DFT results

| compound | symmetry | case | functional | remark | result |
|---|---|---|---|---|---|
| rutile GeO2 | - | nickel on the germanium site, total magnetization (μB): 0 for q = 0, 1 for q = -1 | DD-r²SCAN | such values missed their lab check | Franck–Condon relaxation energy in charge state 0 after a vertical transition from charge state -1 1.00 eV; Huang-Rhys parameter for charge state 0, from the relaxed geometry of charge state -1 15; effective vibrational quantum ħΩ at charge 0 along the generalized coordinate Q between charge states 0 and -1 62 meV; Franck–Condon relaxation energy in charge state -1 after a vertical transition from charge state 0 1.07 eV; Huang-Rhys parameter for charge state -1, from the relaxed geometry of charge state 0 15; effective vibrational quantum ħΩ at charge -1 along the generalized coordinate Q between charge states 0 and -1 63 meV |
| 2H-WS2 | P63/mmc | vacancy of W, net spin 1 μB at charge -1 and 2 μB at charge -2 | r2SCAN | the spin is unsure; an unsure charge correction; such values missed their lab check | Franck–Condon relaxation energy in charge state -1 after a vertical transition from charge state -2 0.05 eV; Huang-Rhys parameter for charge state -1, from the relaxed geometry of charge state -2 2.7; effective vibrational quantum ħΩ at charge -1 along the generalized coordinate Q between charge states -1 and -2 19 meV; Franck–Condon relaxation energy in charge state -2 after a vertical transition from charge state -1 0.05 eV; Huang-Rhys parameter for charge state -2, from the relaxed geometry of charge state -1 2.6; effective vibrational quantum ħΩ at charge -2 along the generalized coordinate Q between charge states -1 and -2 18 meV |
| α-Al2O3 | R-3c, rhombohedral | defect pair of germanium on the aluminum site and an oxygen vacancy, total magnetization (μB): 1 for q = 0, 0 for q = -1 | HSE06 | such values missed their lab check | Franck–Condon relaxation energy in charge state 0 after a vertical transition from charge state -1 1.26 eV; Huang-Rhys parameter for charge state 0, from the relaxed geometry of charge state -1 21; effective vibrational quantum ħΩ at charge 0 along the generalized coordinate Q between charge states 0 and -1 51 meV; Franck–Condon relaxation energy in charge state -1 after a vertical transition from charge state 0 1.28 eV; Huang-Rhys parameter for charge state -1, from the relaxed geometry of charge state 0 20; effective vibrational quantum ħΩ at charge -1 along the generalized coordinate Q between charge states 0 and -1 53 meV |
| diamond cubic Si | Fd-3m, cubic | defect pair of bismuth on a lattice site and interstitial silicon, total spin moment of 0 μB in the +1 charge state and 1 μB in the 0 charge state, with a metastable structure in the +1 charge state | HISS | it has rearranged away from the named sites; such values missed their lab check | Franck–Condon relaxation energy in charge state +1 after a vertical transition from charge state 0 0.04 eV; Huang-Rhys parameter for charge state +1, from the relaxed geometry of charge state 0 3.3; effective vibrational quantum ħΩ at charge +1 along the generalized coordinate Q between charge states +1 and 0 12 meV; Franck–Condon relaxation energy in charge state 0 after a vertical transition from charge state +1 0.04 eV; Huang-Rhys parameter for charge state 0, from the relaxed geometry of charge state +1 3.4; effective vibrational quantum ħΩ at charge 0 along the generalized coordinate Q between charge states +1 and 0 13 meV |
| HfSiO4 | I41/amd | Sb on Hf's site, net spin 1 μB at charge -2 and 0 μB at charge -3 | HISS | one charge is never the lowest (negative U); a lower electronic state was found; such values missed their lab check | Franck–Condon relaxation energy in charge state -2 after a vertical transition from charge state -3 2.99 eV; Franck–Condon relaxation energy in charge state -3 after a vertical transition from charge state -2 1.63 eV |
| wurtzite GaN | P63mc | P on N's site next to interstitial F, net spin 0 μB at charge +3 and 1 μB at charge +2, in a metastable form at charge +3 | r2SCAN | it has rearranged away from the named sites; one charge is never the lowest (negative U); one charge would lose its carrier to a band; such values missed their lab check | Franck–Condon relaxation energy in charge state +3 after a vertical transition from charge state +2 0.46 eV; Huang-Rhys parameter for charge state +3, from the relaxed geometry of charge state +2 16; effective vibrational quantum ħΩ at charge +3 along the generalized coordinate Q between charge states +3 and +2 22 meV; Franck–Condon relaxation energy in charge state +2 after a vertical transition from charge state +3 0.62 eV; Huang-Rhys parameter for charge state +2, from the relaxed geometry of charge state +3 19; effective vibrational quantum ħΩ at charge +2 along the generalized coordinate Q between charge states +3 and +2 28 meV |
| w-AlN | - | defect pair of scandium on the aluminum site and an aluminum vacancy, total spin moment of 2 μB in the +1 charge state and 3 μB in the 0 charge state, with a metastable structure in the 0 charge state | HSE06 | the spin is unsure; may be a broken-symmetry spin state; the pair isn't bound at some charges; such values missed their lab check | Franck–Condon relaxation energy in charge state +1 after a vertical transition from charge state 0 0.51 eV; Huang-Rhys parameter for charge state +1, from the relaxed geometry of charge state 0 9.4; effective vibrational quantum ħΩ at charge +1 along the generalized coordinate Q between charge states +1 and 0 40 meV; Franck–Condon relaxation energy in charge state 0 after a vertical transition from charge state +1 0.46 eV; Huang-Rhys parameter for charge state 0, from the relaxed geometry of charge state +1 8.6; effective vibrational quantum ħΩ at charge 0 along the generalized coordinate Q between charge states +1 and 0 38 meV |
| β-Si3N4 | P63/m | C on Si's site next to Ge on Si's site, net spin 1 μB at charge -1 and 0 μB at charge -2 | DD-r²SCAN | such values missed their lab check | Franck–Condon relaxation energy in charge state -1 after a vertical transition from charge state -2 2.01 eV; Huang-Rhys parameter for charge state -1, from the relaxed geometry of charge state -2 36; effective vibrational quantum ħΩ at charge -1 along the generalized coordinate Q between charge states -1 and -2 53 meV; Franck–Condon relaxation energy in charge state -2 after a vertical transition from charge state -1 1.58 eV; Huang-Rhys parameter for charge state -2, from the relaxed geometry of charge state -1 19; effective vibrational quantum ħΩ at charge -2 along the generalized coordinate Q between charge states -1 and -2 77 meV |